Calculated properties

r²SCAN with spin–orbit coupling gives orthorhombic AgTiF5 [Immm] an intrinsic Seebeck coefficient at 900 K of -68 uV/K.